Within r²SCAN on HSE06 geometries, the (Al_Hf + Liᵢ) complex in baddeleyite-type HfO₂ (charge +1, spin 1/2, about C1 symmetry, nucleus: Hf with 7 O at 2.05 to 2.23 Å, 2.2 Å from the atom with the most spin) (remark: the isotropic part lacks core polarization) is found to have an A_iso(¹⁷⁷Hf) of -20.2 MHz and a dipolar ¹⁷⁷Hf hyperfine coupling constant T (A∥ = a_iso + 2T) of 0.86 MHz.